DFT results

full matrix elements in PBEsol, on HSE06's bands run on molybdenum sulfide MoS2 [P63/mmc, No. 194], carriers: holes finished: hole mobility from full matrix elements = 450 cm²/(V s)
full matrix elements in PBEsol, on HSE06's bands run on SrZnOTe [R3m, No. 160], carriers: holes finished: hole mobility from full matrix elements = 77 cm²/(V s)
full matrix elements in PBEsol, on HSE06's bands run on ordered W0.5Mo0.5Se2 [P-6m2, No. 187], carriers: holes finished: hole mobility from full matrix elements = 800 cm²/(V s)
full matrix elements in PBEsol, on HSE06's bands run on ordered In0.2Al0.8Sb [I-4, No. 82], carriers: holes finished: hole mobility from full matrix elements = 480 cm²/(V s)